Simulation summary

Q: What does SevenNet-l3i5 (machine-learned potential) give for Zn4SSe2Te (space group Cmmm)?
A: The volume per atom is 19.7 Å³/atom.

Task: estimate the PBEsol result for Hf2TiSiC4 (space group P3m1).
Answer: minimum optical phonon frequency ω_min at the Γ point (imaginary modes negative) 46.47 cm⁻¹